When intermetallic Ca3NdNi4 (No. 166) is calculated with r2SCAN (remark: 4f moments left out; the magnetic order is undecided), the saturation magnetization is 0.00 T and the absolute spin polarisation at the Fermi level is 0.0 %.
When intermetallic Y5Sn3 (No. 193) is calculated with r2SCAN, the saturation magnetization is 0.02 T, the absolute spin polarisation at the Fermi level is 1 % and the min(E_non-FM) − E_FM is 0.0 meV per magnetic atom.
When BaScSi (P4/nmm) is calculated with PBE, the saturation magnetization is 0.03 T, the absolute spin polarisation at the Fermi level is 4 % and the min(E_non-FM) − E_FM is 1 meV per magnetic atom.